First-principles data

[HSE06 ΔSCF on r2SCAN+rVV10 geometries] fluorinated rutile SnO₂(110) with terminal and bridging F coverages of 4.7 and 4.7 nm⁻², surface F atom (bonded to Sn, and to Mo of the adsorbate; level with the adsorbate-free surface's top heavy atom) beside reacted MoO2Cl2 (turned into Cl2FMoO2 (with F from the slab, on F and Sn)), coverage 0.78 per nm² (remark: its lab check passed, but had no case like this; other products may be lower): EB(F 1s) (adsorbate-free surface E_vac = 0, calibrated to one experimental line) = 691.57 eV
[PBEsol ΔSCF on r2SCAN+rVV10 geometries] amorphous HfO2 with 6.7 F per nm², F atom (bonded to Hf of the surface; one of 2 alike) of reacted NF3 (split into NO (with O from the slab, with no bond to the surface) and 3 × F (on Hf)), coverage 0.84 per nm² (remark: its lab check passed, but had no case like this; one small patch, and a learned potential made the glass; the surface is metastable, as it has a lower form; other products may be lower): EB(F 1s) (adsorbate-free surface E_vac = 0, calibrated to one experimental line) = 690.01 eV
[PBEsol ΔSCF on r2SCAN+rVV10 geometries] Si₀.₅Ge₀.₅(100) with Si–OH and Ge–H on every dimer, alternating sides along the dimer row, F atom (bonded to Si of the surface; F-surface Si 1.59 Å) of reacted ClF3 (split into Cl (on Si) and 3 × F (on Si)), coverage 0.82 per nm² (remark: one random arrangement of the alloy; other products may be lower): EB(F 1s) (adsorbate-free surface E_vac = 0, calibrated to one experimental line) = 690.77 eV
[r2SCAN ΔSCF on r2SCAN+rVV10 geometries] 4H-SiC(0001), with one H on each top Si atom, F atom (bonded to Si of the surface; one of 2 alike) of reacted ClF3 (split into ClF (with no bond to the surface) and 2 × F (on Si)), coverage 1.02 per nm² (remark: other products may be lower): EB(F 1s) (adsorbate-free surface E_vac = 0, calibrated to one experimental line) = 690.82 eV
[r2SCAN ΔSCF on r2SCAN+rVV10 geometries] bare anatase TiO2(101), F atom (in C4F6; bonded to C; F-C 1.34 Å; one of 3 alike) of reacted hexafluorobutadiene (rearranged), coverage 0.86 per nm² (remark: its lab check passed, but had no case like this; other products may be lower): EB(F 1s) (adsorbate-free surface E_vac = 0, calibrated to one experimental line) = 693.49 eV
[r2SCAN ΔSCF on r2SCAN+rVV10 geometries] wurtzite ZnO(10-10) fluorinated to 11.9 F/nm², surface F atom (bonded to Si of the adsorbate; 0.1 Å above the adsorbate-free surface's top heavy atom) beside reacted SiH2I2 (split into FH2ISi (with F from the slab, with no bond to the surface) and I (on Zn)), coverage 0.75 per nm² (remark: its lab check passed, but had no case like this; the surface is metastable, as it has a lower form; other products may be lower): EB(F 1s) (adsorbate-free surface E_vac = 0, calibrated to one experimental line) = 692.67 eV
[r2SCAN ΔSCF on HSE06 geometries] SiO2 on Si0.75Ge0.25(110) strained to Si, added F atom (bonded to 1 Si at 1.60 Å; 0.5 Å into the amorphous SiO2 from the interface) at a Si dangling bond (backed by three Si, a centre of the Pb family) with added F (charge 0; 0.1 Å into the Si0.75Ge0.25 from the interface) in a stack (remark: atoms' shifts narrowly missed their lab check; one small model of the interface): F 1s core-level energy below the Si₀.₇₅Ge₀.₂₅ valence band maximum, with one-point calibration to experiment = 685.07 eV
[r2SCAN ΔSCF on r2SCAN+rVV10 geometries] clean (111) surface of platinum, F atom (bonded to Pt of the surface; one of 2 alike) of reacted XeF2 (split into Xe (on Pt) and 2 × F (on Pt)), coverage 0.94 per nm² (remark: its lab check passed, but had no case like this; other products may be lower): F 1s binding energy (referenced to the Fermi level, calibrated to one measured line) = 681.40 eV